DFT results

WC-type BRu (+0.8% uniaxial strain along [11-20]) was studied in GGA-PBEsol, where its density of states within about 0.2 eV of the Fermi level equals 0.276 states/eV per atom, its mean Fermi velocity equals 6.607 10⁵ m/s, its energy relative to the unstrained cell equals 0.917 meV/atom and its uniaxial stress, positive in tension equals 3.721 GPa.
NiSiZr in P6₃mc (on the lattice of ZrPdSi) was studied in TASK, where its density of states within about 0.2 eV of the Fermi level equals 0.221 states/eV per atom.
Within r²SCAN, Al₅Pt₄Ta in P4/mmm is found to have a density of states within about 0.2 eV of the Fermi level of 0.378 states/eV per atom.
Within GGA-PBEsol, I₆MnNa₂ in Fm3̄m is found to have a density of states within about 0.2 eV of the Fermi level of 0.307 states/eV per atom, a spin polarisation near the Fermi level of 19.22 % and a largest spin moment on one atom of 3.255 μB.
Within HSE, C₅Mo₂Si₂Ti in P3m1 is found to have a density of states within about 0.2 eV of the Fermi level of 0.265 states/eV per atom.
HgSSnTe in P2₁/m was studied in rev-vdW-DF2, where its density of states within about 0.2 eV of the Fermi level equals 0.291 states/eV per atom.
MgPt5Sn in P4/mmm was studied in LDA, where its density of states within about 0.2 eV of the Fermi level equals 0.688 states/eV per atom.
BaNiGe2 in R-3m was studied in rSCAN, where its density of states within about 0.2 eV of the Fermi level equals 0.398 states/eV per atom and its mean Fermi velocity equals 5.540 10⁵ m/s.
Within r²SCAN, AlBa₂Sn in R3m (on the lattice of Ba2GaAl) (remark: doubtful) is found to have a density of states within about 0.2 eV of the Fermi level of 0.724 states/eV per atom and a mean Fermi velocity of 3.459 10⁵ m/s.
BiO₂Y₂ in I4/mmm (+3.6% uniaxial strain along [100]) was studied in GGA-PBEsol, where its density of states within about 0.2 eV of the Fermi level equals 0.126 states/eV per atom and its uniaxial stress, positive in tension equals 3.270 GPa.
Within r²SCAN, YCuO3 in R-3c is found to have a density of states within about 0.2 eV of the Fermi level of 0.229 states/eV per atom.
Within r²SCAN, InLaO₆Pt in P312 (on the lattice of LaPtAlO6) is found to have a density of states within about 0.2 eV of the Fermi level of 0.830 states/eV per atom.